When polar Pca2₁ Hf0.25Zr0.75O2 containing La on 6.25% of cation sites together with compensating O-site vacancies on 1.56% of O sites (all stresses relaxed to zero, one SQS model Zr23Hf7La2O63, homogeneous (not domain-wall) switching with polar and spacer layers swapped) is calculated with r2SCAN meta-GGA (remark: not checked against measurements), the ferroelectric switching barrier is 39.6 meV per formula unit, the energy of the switched state referenced to the as-built state, dopants staying on the same sites is 24.0 meV per formula unit and the Psp (half the switching charge along c) is 43.5 μC cm⁻². When wurtzite Zn0.67Mg0.33O with Al on 8.33% of the cation sites and compensating vacancies on 4.17% of the cation sites (stress-free, one quasi-random Zn26Mg16Al4O48 cell, lowest unconstrained path found for polarization reversal in 48 formula units) is calculated with DFT-LDA (remark: not checked against measurements), the ferroelectric switching barrier is 18.3 meV per formula unit. When polar Pca2₁ Hf0.75Zr0.25O2 containing Mg on 6.25% of cation sites together with compensating O-site vacancies on 3.12% of O sites (stress-free, one Hf23Zr7Mg2O62 SQS, most favourable unconstrained ferroelectric reversal path identified in a cell of 32 f.u.) is calculated with DFT-LDA (remark: not checked against measurements), the ferroelectric switching barrier is 27.7 meV per formula unit. We ran DFT (PBEsol) on polar Pca2₁ ZrO2 containing La on 6.25% of cation sites together with compensating O-site vacancies on 1.56% of O sites (-2% biaxially strained (001) film, disorder represented by a single Zr30La2O63 SQS, concerted polarization flip via Pbcm as the oxygens pass between cations from one side of their plane to the other) (remark: not checked against measurements) and found that its ferroelectric switching barrier is 118.1 meV per formula unit, its energy of the switched state referenced to the as-built state, dopants staying on the same sites is 4.1 meV per formula unit and its Psp (half the switching charge along c) is 64.7 μC cm⁻². We ran DFT (PBEsol) on N,F-codoped polar orthorhombic ZrO2 (Pca2_1) with N on 1.56% and F on 1.56% of the anion sites (zero stress, Zr32O62NF supercell, homogeneous polarization switching via the tetragonal phase) (remark: not checked against measurements) and found that its ferroelectric switching barrier is 42.1 meV per formula unit, its energy of the switched state referenced to the as-built state, dopants staying on the same sites is 2.3 meV per formula unit and its Psp (half the switching charge along c) is 52.7 μC cm⁻². When calcium- and hafnium-codoped wurtzite GaN, with 8.33% and 8.33% of cation sites occupied, respectively (ε = -2% (biaxial), (0001) film, Ga40Ca4Hf4N48 SQS supercell, collective wurtzite-to-wurtzite inversion via the layered-hexagonal geometry) is calculated with DFT (PBEsol) (remark: not checked against measurements), the ferroelectric switching barrier is 514.9 meV per formula unit, the energy of the switched state referenced to the as-built state, dopants staying on the same sites is 13.0 meV per formula unit and the Psp (half the switching charge along c) is 132.2 μC cm⁻². When polar o-HfO2 co-doped on the cation sublattice with Mg (3.12%) and Mo (3.12%) (all stresses relaxed to zero, one SQS model Hf30MgMoO64, homogeneous (not domain-wall) switching with polar and spacer layers swapped) is calculated with r2SCAN meta-GGA (remark: not checked against measurements; another path to the same state is lower), the ferroelectric switching barrier is 43.8 meV per formula unit. We ran r2SCAN meta-GGA on HfO2 (Pca2₁) doped with Sn at 6.25% of the cation sublattice (biaxially strained (-2%) (111) film, single Hf30Sn2O64 SQS, coherent polarization reversal through the tetragonal structure) (remark: not checked against measurements; the band's highest image may be no saddle) and found that its ferroelectric switching barrier is 55.2 meV per formula unit. We ran DFT-LDA on N,F-codoped polar orthorhombic ZrO2 (Pca2_1) with N on 3.12% and F on 3.12% of the anion sites (Zr32O60N2F2 cell at zero stress, coherent polarization reversal in which polar layers become spacers and vice versa) (remark: not checked against measurements) and found that its ferroelectric switching barrier is 67.3 meV per formula unit, its energy of the switched state referenced to the as-built state, dopants staying on the same sites is 52.0 meV per formula unit and its Psp (half the switching charge along c) is 54.2 μC cm⁻². When polar Pca2₁ HfO2 containing Al on 12.5% of cation sites together with compensating O-site vacancies on 3.12% of O sites (biaxially strained (0%) (001) film, single Hf28Al4O62 SQS, coherent polarization reversal by exchange of the polar and nonpolar spacer layers) is calculated with r2SCAN meta-GGA (remark: not checked against measurements; a more distorted form of the stress-free polar phase is lower), the ferroelectric switching barrier is 13.4 meV per formula unit, the energy of the switched state referenced to the as-built state, dopants staying on the same sites is -19.4 meV per formula unit and the Psp (half the switching charge along c) is 27.9 μC cm⁻². When ZrO2 in the polar orthorhombic Pca2_1 structure with Ca replacing 3.12% of the cations and O vacancies on 1.56% (compensating) and 3.12% (uncompensated) of the O sites (stress-free, single Zr31CaO61 special quasirandom structure, collective polarization reversal through the nonpolar tetragonal intermediate) is calculated with r2SCAN meta-GGA (remark: not checked against measurements), the ferroelectric switching barrier is 34.0 meV per formula unit, the energy of the switched state referenced to the as-built state, dopants staying on the same sites is 21.0 meV per formula unit and the Psp (half the switching charge along c) is 45.6 μC cm⁻². We ran DFT (PBEsol) on wurtzite AlN with Zn on 8.33% of the cation sites and Hf on 8.33% of the cation sites ((0001) film at +1% biaxial strain, one quasi-random Al40Zn4Hf4N48 cell, lowest unconstrained path found for polarization reversal in 48 formula units) (remark: not checked against measurements) and found that its ferroelectric switching barrier is 74.9 meV per formula unit.